Simulation summary

At the TM level, the lead titanium oxide Pb₂TiO₄ (No. 139) (at 9 GPa) shows a calculated band gap of 1.25 eV.